At the TASK level, rock-salt LaN (Fm-3m) shows a computed excess of the least direct gap over the band gap in TASK of 0.00 eV. At the r²SCAN level, ReIrBe2 (Fm-3m) shows a formation energy of -0.11 eV/atom.